{"formula": "gaseous MnH(CO)4⁻", "case": "doublet, anion of: tetracarbonylhydridomanganese", "xc": "ωB97X-D3(BJ)", "max. bond angle C-Mn-H [°]": 167}
{"formula": "gaseous MnH(CO)3", "case": "name: tricarbonylhydridomanganese", "xc": "ωB97X-D3(BJ)", "remark": "a ground state's spin is unsure", "max. bond angle C-Mn-H [°]": 180}